Calculated properties

According to HSE06 (partly with r2SCAN force constants) + T-matrix and Boltzmann transport, an aluminum interstitial defect in wurtzite gallium mononitride (+1 charge state, excluding phonon scattering by free carriers, isotropic average) (remark: the same calculation in r2SCAN missed its lab check on dopants that give free carriers; the defect's scattering is probably a little low; rough, as an atom is too loosely held to be harmonic) has a lattice thermal conductivity at 300 K for a defect concentration of 1 × 10¹⁷ cm⁻³ of 237 W m⁻¹ K⁻¹, a kL (300 K, defect conc. 1e18 cm⁻³) of 228 W m⁻¹ K⁻¹, a lattice thermal conductivity κl (300 K, 1e19 defects/cm³) of 185 W m⁻¹ K⁻¹, a lattice thermal conductivity (LTC) with 1 × 10^20 defects/cm^3 at T = 300 K of 86.7 W m⁻¹ K⁻¹ and a kL (300 K, defect conc. 1e21 cm⁻³) of 27.9 W m⁻¹ K⁻¹.
According to HSE06 (partly with r2SCAN force constants) + T-matrix and Boltzmann transport, a carbon-on-oxygen substitution in corundum (aluminum(III) oxide) (charge q = 0, 2S = 2, n_def = 1×10²⁰ cm⁻³, direction-averaged) (remark: the same calculation in r2SCAN missed its lab check; leaves out scattering by the defect's spin or reorientation) has a κL (300 K, boundary MFP 20 nm) of 12.1 W m⁻¹ K⁻¹, a κL (300 K, boundary MFP 100 nm) of 20.1 W m⁻¹ K⁻¹ and a κL (300 K, boundary MFP 1000 nm) of 29.7 W m⁻¹ K⁻¹.
According to r2SCAN + T-matrix and Boltzmann transport, a molybdenum substitutional in diamond (carbon) (q = +2, Mo relaxed off-site, no electron–phonon scattering, defect density 1e20 cm⁻³) (remark: this method missed its lab check on dopants that give free carriers) has a lattice thermal conductivity at 300 K with defect scattering from the mass difference only of 553 W m⁻¹ K⁻¹ and a LTC at 300 K with the defect modelled solely by changes in interatomic force constants of 696 W m⁻¹ K⁻¹.
At the r2SCAN + T-matrix and Boltzmann transport level, a fluorine-on-phosphorus substitution in zinc-blende boron monophosphide [F-43m, cubic] (defect charge -1, spin moment 1 μB, off-site F configuration, n_def = 1×10²⁰ cm⁻³, scattering by free carriers excluded) (remark: this method missed its lab check on dopants that give free carriers; leaves out scattering by the defect's spin or reorientation) shows a lattice thermal conductivity at 300 K with defect scattering from the mass difference only of 408 W m⁻¹ K⁻¹ and a LTC at 300 K with the defect modelled solely by changes in interatomic force constants of 142 W m⁻¹ K⁻¹.
According to HSE06 (partly with r2SCAN force constants) + T-matrix and Boltzmann transport, a molybdenum-on-silicon substitution in 4H-carborundum (quasicubic Si position in the 4H lattice, charge q = +1, 1 unpaired e⁻, free-carrier scattering omitted, defects at 1E20/cm3, directional avg.) (remark: the same calculation in r2SCAN missed its lab check on dopants that give free carriers; the defect's scattering is probably a little low; leaves out scattering by the defect's spin or reorientation; rough, as its electronic state depends on the k-points; the force constants are rough) has a κL (300 K, boundary MFP 20 nm) of 24.9 W m⁻¹ K⁻¹, a κL (300 K, boundary MFP 100 nm) of 50.3 W m⁻¹ K⁻¹ and a κL (300 K, boundary MFP 1000 nm) of 79.7 W m⁻¹ K⁻¹.
According to HSE06 (partly with r2SCAN force constants) + T-matrix and Boltzmann transport, a tantalum-on-indium substitution in rhombohedral IGZO [R3m, rhombohedral] (ordered host, 1×10²⁰ defects per cm³ in charge state +2, excluding free-carrier scattering) (remark: the same calculation in r2SCAN missed its lab check on dopants that give free carriers; the defect's scattering is probably a little low; the real, disordered material conducts heat much less well) has a κL ∥ c at 300 K of 15.1 W m⁻¹ K⁻¹.
At the HSE06 (partly with r2SCAN force constants) + T-matrix and Boltzmann transport level, an antimony-on-zirconium substitution in monoclinic zirconium(IV) oxide (+1 charge state, excluding phonon scattering by free carriers, isotropic average) (remark: the same calculation in r2SCAN missed its lab check on dopants that give free carriers; the defect's scattering is probably a little low; the host's anharmonic force constants fit less well than usual) shows a kL (300 K, defect conc. 1e21 cm⁻³) of 5.80 W m⁻¹ K⁻¹.
At the r2SCAN + T-matrix and Boltzmann transport level, an iron-on-silicon substitution in zinc-blende Ge0.5Si0.5 [F-43m, cubic] (ordered configuration, -2 charge state, 4 unpaired spins, carrier scattering excluded) (remark: this method missed its lab check on dopants that give free carriers; leaves out scattering by the defect's spin or reorientation; the real, disordered material conducts heat much less well) shows a lattice thermal conductivity at 300 K for a defect concentration of 1 × 10¹⁷ cm⁻³ of 127 W m⁻¹ K⁻¹, a kL (300 K, defect conc. 1e18 cm⁻³) of 121 W m⁻¹ K⁻¹, a lattice thermal conductivity κl (300 K, 1e19 defects/cm³) of 93.9 W m⁻¹ K⁻¹, a lattice thermal conductivity (LTC) with 1 × 10^20 defects/cm^3 at T = 300 K of 47.1 W m⁻¹ K⁻¹ and a kL (300 K, defect conc. 1e21 cm⁻³) of 17.2 W m⁻¹ K⁻¹.
According to r2SCAN + T-matrix and Boltzmann transport, a palladium-on-aluminum substitution in wurtzite aluminium nitride (charge state -3, free-carrier scattering neglected, defect concentration 1 × 10²⁰ cm⁻³) (remark: this method missed its lab check on dopants that give free carriers; the defect's scattering is probably a little low) has an in-plane (⊥ c) lattice thermal conductivity at 300 K of 88.7 W m⁻¹ K⁻¹ and a κL ∥ c at 300 K of 98.3 W m⁻¹ K⁻¹.
According to r2SCAN + T-matrix and Boltzmann transport, interstitial Si in α-Ga2O3 [R-3c] (charge +4, no free-carrier scattering, 1e20 defects/cm³) (remark: this method missed its lab check on dopants that give free carriers; the defect's scattering is probably a little low) has an in-plane (⊥ c) lattice thermal conductivity at 300 K of 11.5 W m⁻¹ K⁻¹ and a κL ∥ c at 300 K of 12.4 W m⁻¹ K⁻¹.
According to PBEsol (partly with r2SCAN force constants) + T-matrix and Boltzmann transport, a tin-on-arsenic substitution in zinc-blende indium monoarsenide (charge state +1, 2 unpaired electrons, free-carrier scattering neglected, defect concentration 1 × 10²⁰ cm⁻³) (remark: the same calculation in r2SCAN missed its lab check on dopants that give free carriers; leaves out scattering by the defect's spin or reorientation; rough, as its electronic state depends on the k-points; the host's gap nearly or wholly closes in this functional) has a lattice thermal conductivity at 300 K with defect scattering from the mass difference only of 19.1 W m⁻¹ K⁻¹.
According to r2SCAN + T-matrix and Boltzmann transport, a boron-on-silicon substitution in β-trisilicon tetranitride (neutral defect, S = 1/2, concentration 1 × 10²⁰ cm⁻³, directionally averaged) (remark: this method missed its lab check; leaves out scattering by the defect's spin or reorientation; this method makes the pure crystal's conductivity far too high) has a lattice thermal conductivity at 300 K with defect scattering from the mass difference only of 182 W m⁻¹ K⁻¹ and a LTC at 300 K with the defect modelled solely by changes in interatomic force constants of 145 W m⁻¹ K⁻¹.
According to r2SCAN + T-matrix and Boltzmann transport, a bismuth-on-magnesium substitution in rock-salt magnesium monoxide (defects of charge +3, ignoring scattering from mobile carriers) (remark: this method missed its lab check on dopants that give free carriers; the defect's scattering is probably a little low) has a lattice thermal conductivity at 300 K for a defect concentration of 1 × 10¹⁷ cm⁻³ of 53.7 W m⁻¹ K⁻¹, a kL (300 K, defect conc. 1e18 cm⁻³) of 53.2 W m⁻¹ K⁻¹, a lattice thermal conductivity κl (300 K, 1e19 defects/cm³) of 49.2 W m⁻¹ K⁻¹, a lattice thermal conductivity (LTC) with 1 × 10^20 defects/cm^3 at T = 300 K of 32.2 W m⁻¹ K⁻¹ and a kL (300 K, defect conc. 1e21 cm⁻³) of 10.9 W m⁻¹ K⁻¹.
At the HSE06 (partly with r2SCAN force constants) + T-matrix and Boltzmann transport level, a ruthenium-on-aluminum substitution in cubic aluminum monophosphide (charge state +1, free-carrier scattering neglected, defect concentration 1 × 10²⁰ cm⁻³) (remark: the same calculation in r2SCAN missed its lab check on dopants that give free carriers) shows a lattice thermal conductivity at 300 K with defect scattering from the mass difference only of 50.5 W m⁻¹ K⁻¹.
According to HSE06 (partly with r2SCAN force constants) + T-matrix and Boltzmann transport, a cobalt-on-boron substitution in c-boron nitride (neutral charge state, spin magnetic moment 2 μB) (remark: the same calculation in r2SCAN missed its lab check; leaves out scattering by the defect's spin or reorientation; rough, as it's largely extrapolated to long waves; rough, as its electronic state depends on the k-points; the force constants are rough) has a kL (300 K, defect conc. 1e21 cm⁻³) of 77.1 W m⁻¹ K⁻¹.
At the HSE06 (partly with r2SCAN force constants) + T-matrix and Boltzmann transport level, a selenium-on-oxygen substitution in baddeleyite-type hafnium(IV) oxide (direction-averaged, for neutral defects on threefold O sites with Se in a relaxed off-centre position) (remark: the same calculation in r2SCAN missed its lab check; the host's anharmonic force constants fit less well than usual) shows a lattice thermal conductivity at 300 K for a defect concentration of 1 × 10¹⁷ cm⁻³ of 13.1 W m⁻¹ K⁻¹, a kL (300 K, defect conc. 1e18 cm⁻³) of 13.0 W m⁻¹ K⁻¹, a lattice thermal conductivity κl (300 K, 1e19 defects/cm³) of 12.7 W m⁻¹ K⁻¹, a lattice thermal conductivity (LTC) with 1 × 10^20 defects/cm^3 at T = 300 K of 10.4 W m⁻¹ K⁻¹ and a kL (300 K, defect conc. 1e21 cm⁻³) of 5.50 W m⁻¹ K⁻¹.